{"formula": "amorphous Ga-Zn-O with Ga:Zn = 2:1", "case": "Zn atom (bonded to 4 O; 3.06 Å from the defect) (the lower in coupling of 2 such) at an O vacancy holding one H (charge -1; as H on metal; the missing O was bonded to 2 Ga and 1 Zn; nearest metals Ga at 1.4 Å, Zn at 1.5 Å, Ga at 2.1 Å, Zn at 3.1 Å and Ga at 3.3 Å)", "xc": "LAK on r²SCAN geometries", "remark": "such values missed their lab check; a learned potential made the glass; metals trap two of the electrons, and in HSE06 such forms are almost never as stable as charge +1", "quadrupole coupling C_Q of ⁶⁷Zn [MHz]": -17.2}
{"formula": "tetragonal P42/nmc Hf0.5Zr0.5O2 with C substituting 3.12% of the cations", "case": "no applied stress, one SQS realization with cell contents Zr16Hf15CO64", "xc": "DFT (r2SCAN)", "remark": "not checked against measurements; the tetragonal cell is distorted, and is tetragonal only on average", "mean optical permittivity": 4.79}
{"formula": "amorphous InGaZnO_x (In/Ga/Zn molar ratio 3/1/1)", "case": "Zn atom (bonded to 4 O; 2.83 Å from the defect) at an O vacancy holding two H (charge +2; as one H on metal and a hydroxyl; the missing O was bonded to 1 In and 3 Zn; nearest metals In at 2.0 Å, Zn at 2.1 Å, Zn at 2.3 Å, Zn at 2.8 Å and Zn at 3.1 Å)", "xc": "DFT (r2SCAN)", "remark": "such values missed their lab check; a learned potential made the glass", "quadrupole coupling C_Q of ⁶⁷Zn [MHz]": 22.4, "field-gradient asymmetry η": 0.17}
{"formula": "formation of the BF⁺/H⁻ ion pair in electron collisions with free BHF molecules", "xc": "r²SCAN-D4//ωB97X-D3(BJ)", "remark": "not checked against measurements", "thermochemical threshold energy at 0 K [eV]": 12.38}
{"formula": "m-hafnia", "case": "nearest-neighbor Y_Hf–V_O pair, charge 0, spin 1/2, on the O site with 3 Hf at a mean 2.08 Å, about C1 symmetry, nucleus: Y with 6 O at 2.14 to 2.29 Å, part of the defect, 4.03 Å from the atom with the most spin", "xc": "PBEsol on HSE06 geometries", "remark": "hardly checked against measurements for such a metal; the isotropic part lacks core polarization", "isotropic ⁸⁹Y hyperfine coupling a [MHz]": -48.8, "axial ⁸⁹Y hyperfine coupling b (A∥ = a + 2b) [MHz]": -4.59}
{"formula": "oxygen interstitial (O_i) in amorphous In-Zn oxide with In:Zn = 2:1", "case": "at a site where it rests at charge 0 as a peroxide ion, with O bonded to Zn at 2.02 Å, In at 2.31 Å, and O bonded to In at 2.12 Å, Zn at 2.15 Å, Zn at 2.16 Å", "xc": "hybrid DFT (HSE06)", "remark": "a learned potential made the glass; not checked against measurements, and a related check on crystals missed; one site in one model", "transition level above valence band (0/-2) [eV]": 1.35}
{"formula": "aqueous-phase H3O⁺-promoted hydrolysis of the Si–O linkage in a Si(OSiH3)2(NH2)-OSiH3 cluster representing silicon oxynitride", "case": "microsolvated by 3 extra waters, 1 mol/L etchant, associative route", "xc": "ωB97M-V/SMD//B3LYP-D4", "remark": "this method missed its lab check", "Gibbs energy of the reactant complex relative to the separated reactants (25 °C) [kJ/mol]": 7.0, "Gibbs energy of the first transition state relative to the separated reactants (Si-O forms, 25 °C) [kJ/mol]": 16.5, "Gibbs energy of the first intermediate relative to the separated reactants (adduct, 25 °C) [kJ/mol]": 4.7, "Gibbs energy of the second transition state relative to the separated reactants (H transfer, 25 °C) [kJ/mol]": 15.6, "Gibbs energy of the second intermediate relative to the separated reactants (adduct, 25 °C) [kJ/mol]": 13.2, "Gibbs energy of the third intermediate relative to the separated reactants (adduct, 25 °C) [kJ/mol]": 20.1}
{"formula": "NH3 adsorption on Si-terminated MnP-type RhSi(011), axes ordered b < a < c", "xc": "rev-vdW-DF2", "shortest bond from adsorbate N to surface Si [Å]": 1.98, "N-H bond length within the adsorbate [Å]": 1.03}
{"formula": "PbZrO3", "sg": "Pbam", "case": "Ag on Pb's site, on the 4h site with 8 O neighbours at a mean 2.73 Å, in the growth that favours it most, with chemical potentials relative to the elements of 0 eV for Ag and -1.39 eV for Pb", "xc": "r²SCAN with HSE06 band edges", "remark": "not checked against measurements", "formation energy with Fermi level at valence band top (charge +1) [eV]": 1.11, "formation energy with Fermi level at valence band top (charge 0) [eV]": 1.88, "formation energy with Fermi level at valence band top (charge -1) [eV]": 2.39, "formation energy with Fermi level at valence band top (charge -2) [eV]": 6.26, "formation energy with Fermi level at valence band top (charge -3) [eV]": 9.55, "formation energy with Fermi level in mid gap [eV]": 0.46}
{"formula": "methylated amorphous SiO2 (a model of SiOCH), with 2.8 Si-CH3 and 1.4 OH per nm²", "case": "reaction Co(CO)3(NO) → Co(CO)2(NO)* + CO, 1.45 nm² cell, gas at 10 Pa", "xc": "transition-state theory on r²SCAN+rVV10", "remark": "not checked against measurements; one patch of a glass that a learned potential made; the slab may have a lower form", "Arrhenius activation energy of desorption of the gaseous product (250 °C) [eV]": 0.29, "log10 of the prefactor of desorption of the gaseous product in s⁻¹ (250 °C)": 14.7, "log10 of the rate constant of desorption of the gaseous product in s⁻¹ (250 °C)": 11.9}
{"formula": "3C-silicon carbide", "sg": "F-43m, No. 216", "case": "Ge_C defect, charge state +2, 2 unpaired electrons, free-carrier scattering neglected", "xc": "PBEsol (partly with r²SCAN force constants) + T-matrix and Boltzmann transport", "remark": "the same calculation in r2SCAN missed its lab check on dopants that give free carriers; the defect's scattering is probably a little low; leaves out scattering by the defect's spin or reorientation; may not be converged in the phonon mesh; rough, as its electronic state depends on the k-points", "threshold defect concentration (lowering the lattice thermal conductivity at 300 K by 10%) [cm⁻³]": 1.5e+18, "threshold defect concentration (lowering the lattice thermal conductivity at 300 K by 50%) [cm⁻³]": 3.8e+19}
{"formula": "iridium", "sg": "Fm-3m, No. 225", "case": "brittle cleavage on a (111) plane containing an interstitial hydrogen layer, 1 H per 4 primitive in-plane unit cells (planar density 3.91 × 10¹⁴ cm⁻²), electrically neutral cell, fracture plane between layers initially 2.22 Å apart", "xc": "PBEsol on rescaled r²SCAN geometries", "remark": "not checked against measurements", "relaxed work of separation (both faces together) [J/m²]": 4.41}
{"formula": "single Li atom on freestanding 1H-NbS2 monolayer with one S vacancy in the top S layer", "case": "at its adsorption site for approach from above", "xc": "rev-vdW-DF2", "remark": "the same calculation in r2SCAN+rVV10 missed its lab check", "height above the sheet's mid-plane [Å]": 3.03}
{"formula": "the aqueous cleavage of the Si-O bond of SiF3-OGe(OH)3 (a cluster model of SiGe's oxide) by HF2⁻", "case": "3 further explicit waters, etchant at 1 mol/L, associative path", "xc": "LC-ωPBE-D3(BJ)/SMD//B3LYP-D4", "remark": "this method missed its lab check; no saddle was found, so a constrained structure stands in for it", "Gibbs energy of the first transition state relative to the separated reactants (Si-F forms, 25 °C) [kJ/mol]": 19.4}
{"formula": "gas-phase dissociation Al(iBu)Cl2⁻ → Al(iBu)Cl + Cl⁻", "xc": "ωB97M-V//ωB97X-D3(BJ)", "remark": "not checked against measurements", "dissociation energy at 0 K [eV]": 2.32}
{"formula": "ZnInGaO4", "sg": "R3m", "case": "La on Ga's site, with the pure elements as reservoirs", "xc": "rev-vdW-DF2 with HSE06 band edges", "remark": "not converged with the cell's size; not checked against measurements", "formation energy with Fermi level in mid gap [eV]": -1.65, "most stable charge with Fermi level in mid gap [e]": 0.00}